## Ag$_{2}$PbAsI (P3m1, #156), ε$_{biax}$ = +1.5% in the (0001) plane, all other strains zero
PBE+D3 results
calculated energy gap: 0.4 eV

## rutile TiO2 (P42/mnm), +1.5% biaxial strain in the (001) plane
GFN1-xTB (tight binding) results
hole effective mass (harmonic mean over directions): 0.892 m_e
E$_{strain}$: 2.885 meV atom⁻¹
mean in-plane stress σ$_{∥}$ (positive = tensile): 3.226 GPa
measured: unstrained TiO2 (anatase, I41/amd): hole mass = 0.8 m_e